Computed values

With r2SCAN+rVV10, we obtain for La5SnSe4 (I4/m) an average volume of lanthanum atoms by Bader partitioning of 23.9 Å^3, an average volume of tin atoms by Bader partitioning of 41.7 Å^3 and an average volume of selenium atoms by Bader partitioning of 33.8 Å^3.
Calculations on NiPd6Cu (No. 123) with r²SCAN yield an average volume of nickel atoms by Bader partitioning of 11.0 Å^3.
Calculations on Sc6ZrSe8 (Fm-3m) with r²SCAN yield an average volume of scandium atoms by Bader partitioning of 11.3 Å^3, an average volume of zirconium atoms by Bader partitioning of 15.0 Å^3 and an average volume of selenium atoms by Bader partitioning of 29.7 Å^3.
Calculations on Tl3Co2Br8 (No. 2) with r2SCAN+U+rVV10 yield an average volume of thallium atoms by Bader partitioning of 31.4 Å^3, an average volume of cobalt atoms by Bader partitioning of 13.6 Å^3 and an average volume of bromine atoms by Bader partitioning of 37.0 Å^3.
With r2SCAN+rVV10, we obtain for C16H12BrNO (No. 2) an average volume of carbon atoms by Bader partitioning of 10.1 Å^3, an average volume of hydrogen atoms by Bader partitioning of 6.3 Å^3, an average volume of oxygen atoms by Bader partitioning of 17.3 Å^3, an average volume of nitrogen atoms by Bader partitioning of 12.6 Å^3 and an average volume of bromine atoms by Bader partitioning of 37.8 Å^3.
Calculations on ScCu5 (No. 191) with r²SCAN yield an average volume of scandium atoms by Bader partitioning of 11.7 Å^3 and an average volume of copper atoms by Bader partitioning of 14.1 Å^3.
Calculations on Zr3Al4C6 (No. 166) with r²SCAN yield an average volume of zirconium atoms by Bader partitioning of 11.5 Å^3, an average volume of aluminum atoms by Bader partitioning of 4.3 Å^3 and an average volume of carbon atoms by Bader partitioning of 17.8 Å^3.
With r2SCAN+rVV10, we obtain for Sr2FeIr (No. 160) an average volume of strontium atoms by Bader partitioning of 34.4 Å^3, an average volume of iron atoms by Bader partitioning of 20.6 Å^3 and an average volume of iridium atoms by Bader partitioning of 35.3 Å^3.
Calculations on Ba3MnFe2O8 (No. 164) with r2SCAN+U yield an average volume of barium atoms by Bader partitioning of 22.9 Å^3, an average volume of manganese atoms by Bader partitioning of 7.1 Å^3, an average volume of iron atoms by Bader partitioning of 9.2 Å^3 and an average volume of oxygen atoms by Bader partitioning of 14.2 Å^3.
Calculations on Fe3Sn (No. 139) with r²SCAN yield an average volume of iron atoms by Bader partitioning of 12.6 Å^3 and an average volume of tin atoms by Bader partitioning of 17.7 Å^3.
With r²SCAN, we obtain for GdO2 (C2/m) an average volume of gadolinium atoms by Bader partitioning of 14.3 Å^3 and an average volume of oxygen atoms by Bader partitioning of 13.0 Å^3.
With r²SCAN, we obtain for Ag2V2O7 (No. 12) an average volume of silver atoms by Bader partitioning of 16.2 Å^3, an average volume of vanadium atoms by Bader partitioning of 7.5 Å^3 and an average volume of oxygen atoms by Bader partitioning of 14.8 Å^3.
Calculations on Ba5Re3O15F (No. 185) with r²SCAN yield an average volume of barium atoms by Bader partitioning of 23.9 Å^3, an average volume of rhenium atoms by Bader partitioning of 10.5 Å^3, an average volume of oxygen atoms by Bader partitioning of 15.1 Å^3 and an average volume of fluorine atoms by Bader partitioning of 21.7 Å^3.
Calculations on Fe2NiGaN (No. 123) with r²SCAN yield an average volume of iron atoms by Bader partitioning of 10.6 Å^3, an average volume of nickel atoms by Bader partitioning of 10.9 Å^3, an average volume of gallium atoms by Bader partitioning of 14.3 Å^3 and an average volume of nitrogen atoms by Bader partitioning of 8.1 Å^3.
Calculations on Cs4InAsCl12 (No. 123) with r2SCAN+rVV10 yield an average volume of cesium atoms by Bader partitioning of 35.2 Å^3, an average volume of indium atoms by Bader partitioning of 13.5 Å^3, an average volume of arsenic atoms by Bader partitioning of 9.7 Å^3 and an average volume of chlorine atoms by Bader partitioning of 30.4 Å^3.
Calculations on MgNiCo2O6 (No. 2) with r2SCAN+U yield an average volume of magnesium atoms by Bader partitioning of 4.5 Å^3, an average volume of nickel atoms by Bader partitioning of 8.7 Å^3, an average volume of cobalt atoms by Bader partitioning of 6.8 Å^3 and an average volume of oxygen atoms by Bader partitioning of 12.4 Å^3.